Crystal & Space group & Case & Method & Remark & Surface formation energy [J m-2] & observed \\
\hline
fcc rhodium metal (110) surface & - & film thickness 5.3 Å & GGA-PBE & doubtful: it includes the strain energy of another functional's geometry & 2.64 & - \\
ZrTa5C6 & C2/m & (100) surface, 14.4 Å film & PET-MAD-S 1.6 (machine-learned potential) & - & 3.72 & - \\
cuprite copper(I) oxide (111) surface & - & film thickness 9.8 Å & PET-OMat-S+D3(BJ) (machine-learned potential) & - & 1.20 & - \\
wurtzite GaP & P63mc & (11-20) surface, 3.8 Å film & SevenNet-l3i5 (machine-learned potential) & - & 0.54 & GaP (F-43m): surface energy 2 J/m² (single crystal, (111) face, indentation bend fracture) \\
tetragonal tin dioxide (SnO$_2$) & I4/m, tetragonal & (100) surface plane, film thickness 10.7 Å & PBEsol+D3(BJ) & doubtful: it includes the strain energy of another functional's geometry & 1.03 & - \\
CoNiSi2 & P21 & (100) surface, 8.8 Å film & GGA-PBE & doubtful: it includes the strain energy of another functional's geometry & 1.87 & - \\
orthorhombic PdHfSi (001) surface & Pnma, orthorhombic & film thickness 11.3 Å & SevenNet-l3i5+D3(BJ) (machine-learned potential) & - & 2.64 & - \\
orthorhombic Bi$_2$Ca (001) surface & Cmcm, orthorhombic & film thickness 4.5 Å & GGA-PBEsol & - & 0.57 & - \\
arsenopyrite iron arsenic sulfide (010) surface & - & film thickness 5.6 Å & MACE-MPA-0 (machine-learned potential) & - & 1.01 & - \\
tetragonal niobium arsenide (NbAs) & I4$_1$md, tetragonal & (110) surface plane, film thickness 7.3 Å & SCAN & doubtful: it includes the strain energy of another functional's geometry & 2.03 & - \\
FeSi-type RuSi & P213 & (001) surface, 7.0 Å film & GGA-PBEsol & - & 2.45 & - \\
tetragonal calcium tungstate (CaWO$_4$) & I4$_1$/a, tetragonal & (001) surface plane, film thickness 11.5 Å & PET-OMat-S (machine-learned potential) & - & 0.41 & - \\
orthorhombic SnNiTi$_2$ (100) surface & Ama2, orthorhombic & film thickness 9.1 Å & PW91 & doubtful: it includes the strain energy of another functional's geometry & 1.33 & - \\
orthorhombic SnCu$_3$ (100) surface & Pmmn, orthorhombic & film thickness 4.3 Å & PET-OMat-S (machine-learned potential) & - & 0.97 & - \\
monoclinic cobalt monogermanide (100) surface & - & film thickness 11.3 Å & r²SCAN & doubtful: it includes the strain energy of another functional's geometry & 1.85 & - \\
TiTaW2 & Cmm2 & (010) surface, 9.0 Å film & LDA & - & 2.93 & - \\
BaMoS4 & I41/a & (001) surface, 12.2 Å film & PET-OMat-S (machine-learned potential) & - & 0.12 & - \\
monoclinic NiPdSi$_2$ (001) surface & P2$_1$/m, monoclinic & film thickness 17.5 Å & LDA & doubtful: it includes the strain energy of another functional's geometry & 2.15 & - \\
zinc-blende copper(I) chloride (110) surface & F-43m, cubic & film thickness 7.5 Å & PET-OMat-S+D3(BJ) (machine-learned potential) & - & 0.23 & - \\
wurtzite ZnO & P63mc & (10-10) surface, 11.4 Å film & r²SCAN & doubtful: it includes the strain energy of another functional's geometry & 1.04 & - \\
HgSnN2 & P3m1 & (11-20) surface, 3.5 Å film & LDA & doubtful: it includes the strain energy of another functional's geometry & 0.76 & - \\
trigonal PbSi$_2$Ge$_3$ (11-20) surface & P3m1, trigonal & film thickness 4.1 Å & PET-OMat-S (machine-learned potential) & - & 0.66 & - \\
rhombohedral CdPbSSe (11-20) surface & R3m, rhombohedral & film thickness 10.4 Å & PET-MAD-S 1.6 (machine-learned potential) & - & 0.31 & - \\
wurtzite gallium arsenide (11-20) surface & - & film thickness 10.2 Å & PBE+D3(BJ) & doubtful: it includes the strain energy of another functional's geometry & 0.74 & GaAs (zinc-blende, F-43m): surface energy 0.86 J/m² ((110) face) \\
monoclinic zinc metastannate (ZnSnO$_3$) & C2/m, monoclinic & (001) surface plane, film thickness 17.6 Å & GGA-PBE & - & 0.60 & - \\
CsCl-type RhY (110) surface & - & film thickness 9.6 Å & GGA-PBEsol & - & 1.41 & - \\
tetragonal PdCo$_2$ (110) surface & I4/mmm, tetragonal & film thickness 5.6 Å & MACE-MPA-0 (machine-learned potential) & - & 1.87 & - \\
hexagonal IrRu (11-20) surface & P-6m2, hexagonal & film thickness 9.6 Å & rVV10 & doubtful: it includes the strain energy of another functional's geometry & 3.45 & - \\
orthorhombic RuTiO$_4$ (100) surface & Cmmm, orthorhombic & film thickness 6.5 Å & PBEsol+U & doubtful: it includes the strain energy of another functional's geometry & 1.05 & - \\
monoclinic NiPdGeSi (010) surface & P2$_1$/m, monoclinic & film thickness 5.1 Å & PET-OMat-S (machine-learned potential) & - & 1.18 & - \\
tetragonal Ag$_2$NaSbS$_4$ (100) surface & I-42m, tetragonal & film thickness 6.1 Å & PET-OMAD-S (machine-learned potential) & - & 0.30 & - \\
γ-copper(I) bromide (110) surface & F-43m, cubic & film thickness 12.1 Å & MACE-MPA-0 (machine-learned potential) & - & -0.05 & - \\